DFT results

| crystal | space group | method | result |
|---|---|---|---|
| Ca2WH7 | C2/m, monoclinic | DFT-r2SCAN | total magnetic moment per atom 0.10 Bohr magnetons per atom |
| caesium hexabromoniobate(V) | F-43m, cubic | r2SCAN+rVV10 | mass density 3.97 g/cm3; formation energy with respect to competing phases 33 meV atom⁻¹; E_coh 3.35 eV/atom |
| NaPd3SnSi | Imm2, orthorhombic | DFT-r2SCAN | mass density 7.34 g/cm3; formation energy with respect to competing phases -3 meV atom⁻¹; E_coh 4.12 eV/atom; electronic density of states at the Fermi level N(EF) 0.19 per eV per atom |
| KY3Zn4Te2 | R3m | DFT-r2SCAN | mass density 5.18 g/cm3; E_coh 3.26 eV/atom; electronic density of states at the Fermi level N(EF) 0.36 per eV per atom |
| MnCu2P2 | P-4m2, tetragonal | DFT-r2SCAN | ΔEf -0.16 eV/atom |
| Ga4AlGeSb4 | I-4, tetragonal | DFT-r2SCAN | total magnetic moment per atom 0.00 Bohr magnetons per atom |
| Mg3Ti2B10 | P6/mmm, hexagonal | DFT-r2SCAN | theoretical bandgap 0.00 eV |
| elpasolite caesium sodium bismuth chloride | - | r2SCAN+rVV10 | ΔEf -1.94 eV/atom |